Calculated properties

At the DFT-HSE06 level, interstitial arsenic (As_i) in α-germanium selenide in Pnma (remark: this charge state isn't settled) shows a distance from the As atom to its nearest neighbour, Se (charge +1) of 2.46 Å and a distance from the As atom to its nearest neighbour, Se (charge -1) of 2.30 Å.

At the DD-RSH-CAM level, interstitial arsenic (As_i) in cristobalite-like germanium diselenide in I-42d (remark: this charge state isn't settled) shows a distance from the As atom to its nearest neighbour, Se (charge 0) of 2.37 Å, a distance from the As atom to its nearest neighbour, Se (charge -1) of 2.40 Å and a distance from the As atom to its nearest neighbour, Ge (charge -2) of 2.43 Å.

According to DD-RSH-CAM, As on Zn's site in zinc-blende ZnSe in F-43m has a distance from the As atom to its nearest neighbour, Se (charge 0) of 2.51 Å, a displacement of the As atom from the lattice site (charge 0) of 0.85 Å, a distance from the As atom to its nearest neighbour, Zn (charge -1) of 2.51 Å and a displacement of the As atom from the lattice site (charge -1) of 0.90 Å.

At the DFT-HSE06 level, interstitial arsenic (As_i) in 2H-molybdenum diselenide in P6_3/mmc shows a distance from the As atom to its nearest neighbour, Se (charge +3) of 2.57 Å, a distance from the As atom to its nearest neighbour, Se (charge +2) of 2.57 Å, a distance from the As atom to its nearest neighbour, Se (charge 0) of 2.18 Å and a distance from the As atom to its nearest neighbour, Se (charge -1) of 2.17 Å.

At the r2SCAN+rVV10 level, an arsenic-on-germanium substitution (AsGe) in ordered GeSe0.75S0.25 in P-1 (an ordered alloy, on the 2i site with 1 S + 2 Se neighbours at a mean 2.53 Å) shows a distance from the As atom to its nearest neighbour, Se (charge -1) of 2.46 Å and a displacement of the As atom from the lattice site (charge -1) of 0.95 Å.